First-principles data

We ran r²SCAN on Si: the Si(001) surface with 1 Cl, 1 Ge and 3 Si added, structure 88eeab and found that its energy from the start is -0.09 eV.